We ran PBEsol on rescaled r2SCAN geometries on a free-standing 0.5 nm thick (010) film of NiSi [Pnma] (3 atomic layers, 300 K, current along [100]) (remark: not checked against measurements) and found that its ballistic conductance per width G/W at -0.2 eV relative to the Fermi level is 4.23 G₀/nm, its ballistic conductance per width G/W at -0.1 eV relative to the Fermi level is 3.85 G₀/nm, its ballistic conductance per width G/W at +0.1 eV relative to the Fermi level is 4.13 G₀/nm and its ballistic conductance per width G/W at +0.2 eV relative to the Fermi level is 4.84 G₀/nm. We ran PBEsol on rescaled r2SCAN geometries on a substrate-free layer, 0.74 nm thick, parallel to the (111) plane of NiAl [Pm-3m, No. 221] (9 atomic layers, Al-terminated on both sides, ordered O adlayer of 7.1 atoms/nm² on the top surface, T = 300 K, transport along [10-1]) (remark: not checked against measurements) and found that its ballistic conductance divided by width (G_b/W) is 4.58 G₀/nm, its specific ballistic conductance G_b/A is 0.477 ×10¹⁵ S/m², its ballistic G/A as a fraction of the bulk value is 0.462, its ratio of electrical conductivity to that of the bulk for a common constant relaxation time is 0.356 and its ballistic conductance ratio G/G_clean (same crystallographic direction) is 0.472. When a substrate-free layer, 0.18 nm thick, parallel to the (010) plane of Ni2Si [Pnma, No. 62] (1 monolayer, 300 K, transport along [100]) is calculated with PBEsol on rescaled r2SCAN geometries (remark: not checked against measurements), the ballistic conductance divided by width (G_b/W) is 2.75 G₀/nm, the specific ballistic conductance G_b/A is 1.16 ×10¹⁵ S/m², the ballistic G/A as a fraction of the bulk value is 1.69, the ratio of electrical conductivity to that of the bulk for a common constant relaxation time is 1.85 and the majority-spin fraction of the ballistic conductance is 64 %. We ran PBEsol + non-self-consistent spin-orbit coupling on rescaled r2SCAN geometries on a substrate-free layer, 0.94 nm thick, parallel to the (110) plane of Ta [Im-3m, No. 229] (4-monolayer film, J ∥ [001], 300 K) (remark: not checked against measurements) and found that its ballistic conductance per width G/W at -0.2 eV relative to the Fermi level is 21.6 G₀/nm, its ballistic conductance per width G/W at -0.1 eV relative to the Fermi level is 21.0 G₀/nm, its ballistic conductance per width G/W at +0.1 eV relative to the Fermi level is 17.6 G₀/nm and its ballistic conductance per width G/W at +0.2 eV relative to the Fermi level is 16.6 G₀/nm. We ran PBEsol + non-self-consistent spin-orbit coupling on rescaled r2SCAN geometries on a substrate-free layer, 0.67 nm thick, parallel to the (110) plane of W [Im-3m, No. 229] (3 atomic layers thick, top surface covered by an ordered nitrogen overlayer at 7 atoms nm⁻², T = 300 K, current ∥ [001]) (remark: not checked against measurements) and found that its ballistic conductance per width G/W at -0.2 eV relative to the Fermi level is 7.79 G₀/nm, its ballistic conductance per width G/W at -0.1 eV relative to the Fermi level is 8.25 G₀/nm, its ballistic conductance per width G/W at +0.1 eV relative to the Fermi level is 7.07 G₀/nm and its ballistic conductance per width G/W at +0.2 eV relative to the Fermi level is 6.76 G₀/nm. We ran PBEsol + non-self-consistent spin-orbit coupling on rescaled r2SCAN geometries on a substrate-free layer, 1.24 nm thick, parallel to the (100) plane of Au [Fm-3m, No. 225] (6-monolayer film, J ∥ [001], 300 K) (remark: not checked against measurements) and found that its ballistic conductance divided by width (G_b/W) is 12.3 G₀/nm, its specific ballistic conductance G_b/A is 0.775 ×10¹⁵ S/m², its ballistic G/A as a fraction of the bulk value is 0.877 and its ratio of electrical conductivity to that of the bulk for a common constant relaxation time is 0.834. When a substrate-free layer, 1.18 nm thick, parallel to the (111) plane of Al3Sc [Pm-3m, No. 221] (5 atomic layers thick, top surface covered by an ordered oxygen overlayer at 3.5 atoms nm⁻², T = 300 K, current ∥ [1-21]) is calculated with r2SCAN (remark: not checked against measurements), the ballistic conductance divided by width (G_b/W) is 4.68 G₀/nm, the specific ballistic conductance G_b/A is 0.307 ×10¹⁵ S/m², the ballistic G/A as a fraction of the bulk value is 0.546, the ratio of electrical conductivity to that of the bulk for a common constant relaxation time is 0.257 and the ballistic conductance ratio G/G_clean (same crystallographic direction) is 0.905. We ran PBEsol on rescaled r2SCAN geometries on a substrate-free layer, 1.21 nm thick, parallel to the (110) plane of Rh [Fm-3m, No. 225] (9-monolayer film, J ∥ [1-10], 300 K) (remark: not checked against measurements; functionals differ widely on its moments) and found that its ballistic conductance per width G/W at -0.2 eV relative to the Fermi level is 25.2 G₀/nm, its ballistic conductance per width G/W at -0.1 eV relative to the Fermi level is 26.5 G₀/nm, its ballistic conductance per width G/W at +0.1 eV relative to the Fermi level is 27.2 G₀/nm and its ballistic conductance per width G/W at +0.2 eV relative to the Fermi level is 28.4 G₀/nm.